First-principles data

* ZnPbSSe (P3m1, no. 156), at 6 GPa: PBE hole effective mass (harmonic mean over directions) 0.622 m_e
* calcium lead zirconium oxide (Ca₂PbZrO₆) (Fm-3m, no. 225): PBE hole effective mass (harmonic mean over directions) 1.349 m_e
* cesium zinc tin sulfide (Cs₆ZnSnS₆) (Cm, no. 8), -2.4% equibiaxial strain in (100): PBEsol (remark: doubtful) hole effective mass (harmonic mean over directions) 4.913 m_e
* cadmium zinc sulfide (Cd₃ZnS₄) (Cm, no. 8), +2.4% uniaxial deformation along [100], cell otherwise fixed: r2SCAN hole effective mass (harmonic mean over directions) 0.428 m_e, energy relative to the unstrained structure 3.526 meV per atom, σ (uniaxial, tension positive) 2.232 GPa
* TiSiC₂ (Cm, no. 8), at 1.5 GPa: PBE hole effective mass (harmonic mean over directions) 0.853 m_e
* InNa₅Se₂S₂ (P2₁, no. 4), +1% uniaxial deformation along [001], cell otherwise fixed: PBEsol hole effective mass (harmonic mean over directions) 0.560 m_e, energy relative to the unstrained structure 0.155 meV per atom, σ (uniaxial, tension positive) 0.413 GPa
* Zn₃CdS₃Se (P3m1, no. 156): PBEsol hole effective mass (harmonic mean over directions) 0.327 m_e, G_VRH 26.71 GPa, E_VRH 71.00 GPa, stiffness matrix element C11 104.6 GPa, stiffness matrix element C12 53.21 GPa
* lanthanum lutetium tantalum oxide (LaLuTa₂O₈) (C2, no. 5): PBE hole effective mass (harmonic mean over directions) 1.971 m_e
* cesium copper aluminum chloride (Cs₂CuAlCl₆) (P-3m1, no. 164): PBEsol (remark: doubtful) hole effective mass (harmonic mean over directions) 8.751 m_e
* zinc cadmium sulfide (Zn₂CdS₃) (Cmc2₁, no. 36): LDA hole effective mass (harmonic mean over directions) 0.369 m_e
* scandium aluminum indium oxide (ScAlIn₂O₆) (R3, no. 146): PBE (remark: doubtful) hole effective mass (harmonic mean over directions) 2.432 m_e
* Pb4SSe2Te (C2/m): LDA (VWN) (remark: doubtful) hole effective mass (harmonic mean over directions) 0.108 m_e
* indium gallium aluminum selenide (InGaAl₂Se₆) (Cm, no. 8): vdW-DF-cx (remark: doubtful) hole effective mass (harmonic mean over directions) 0.810 m_e
* AlInPAs (R3m), -0.8% biaxial strain in the (11-20) plane: PBE hole effective mass (harmonic mean over directions) 0.185 m_e, energy relative to the unstrained structure 1.320 meV per atom, half-trace of the in-plane stress tensor (compression negative) -1.056 GPa
* SnSiO₄ (Cmmm, no. 65), +1% equibiaxial strain in (001): PBEsol+D3(BJ) hole effective mass (harmonic mean over directions) 1.369 m_e
* CsGeBrI₂ (Cm, no. 8): PBE hole effective mass (harmonic mean over directions) 0.239 m_e, G_VRH 3.88 GPa, E_VRH 10.00 GPa, polycrystalline Poisson's ratio ν (Hill average) 0.291, polycrystalline longitudinal sound velocity 1.825 km s⁻¹
* β-SnS (Cmcm): rev-vdW-DF2 (remark: doubtful) hole effective mass (harmonic mean over directions) 0.122 m_e [observed: SnS (orthorhombic, Pnma): hole mass 0.95 m_e (density-of-states)]
* lanthanum lead tantalum oxide (LaPb₂TaO₆) (C2/m, no. 12), (001) biaxial strain, ε∥ = +2.4%, ε⊥ = 0: PBEsol hole effective mass (harmonic mean over directions) 0.863 m_e, energy relative to the unstrained structure 13.09 meV per atom, half-trace of the in-plane stress tensor (compression negative) 5.795 GPa
* SnPtS2Se2, sheet: PBEsol hole effective mass (harmonic mean over directions) 0.390 m_e
* MoWS₃Se (P3m1, no. 156), +1% equibiaxial strain in (0001): rev-vdW-DF2 hole effective mass (harmonic mean over directions) 0.741 m_e, energy relative to the unstrained structure 2.833 meV per atom, half-trace of the in-plane stress tensor (compression negative) 2.567 GPa
* ideal β-cristobalite GeO₂ (Fd-3m, no. 227): r2SCAN (remark: doubtful) hole effective mass (harmonic mean over directions) 1.954 m_e
* lead zirconium hafnium oxide (Pb₂ZrHfO₆) (Pmm2, no. 25), +1% equibiaxial strain in (001): PBEsol (remark: doubtful) hole effective mass (harmonic mean over directions) 0.585 m_e
* sodium manganese indium selenide (NaMn₂InSe₄) (I-42m, no. 121): optB88-vdW hole effective mass (harmonic mean over directions) 1.614 m_e, highest spin magnetic moment among all atomic sites 4.257 μB
* lead calcium iodide (Pb₂CaI₆) (P3m1, no. 156), -0.75% equibiaxial strain in (0001): PBE+D3(BJ) hole effective mass (harmonic mean over directions) 0.918 m_e, energy relative to the unstrained structure 0.441 meV per atom, half-trace of the in-plane stress tensor (compression negative) -0.218 GPa
* CaZn2O3 (R3), at 5 GPa: PBEsol (remark: doubtful) hole effective mass (harmonic mean over directions) 3.691 m_e
* niobium vanadium oxide (NbVO₅) (Cm, no. 8), +3% equibiaxial strain in (001): rev-vdW-DF2 hole effective mass (harmonic mean over directions) 2.305 m_e
* Y2Ga5N7 (R-3m): PBEsol hole effective mass (harmonic mean over directions) 0.707 m_e
* SnSi4C5 (R3m), +0.5% biaxial strain in the (0001) plane: PBE+D3 hole effective mass (harmonic mean over directions) 0.620 m_e
* potassium tantalum niobium oxide (K₂TaNbO₆) (R3m, no. 160), (0001) biaxial strain, ε∥ = +4.5%, ε⊥ = 0: PW91 hole effective mass (harmonic mean over directions) 1.757 m_e, energy relative to the unstrained structure 43.35 meV per atom, half-trace of the in-plane stress tensor (compression negative) 10.03 GPa
* cadmium tin oxide (CdSnO₂) (P4/nmm, no. 129), at 0.5 GPa: rVV10 hole effective mass (harmonic mean over directions) 0.863 m_e
* zinc gallium aluminum oxide (ZnGaAlO₄) (Imma, no. 74), (001) biaxial strain, ε∥ = +2.4%, ε⊥ = 0: PBEsol (remark: doubtful) hole effective mass (harmonic mean over directions) 1.528 m_e
* SnGeSi₂O₈ (P3, no. 143): PBE hole effective mass (harmonic mean over directions) 2.607 m_e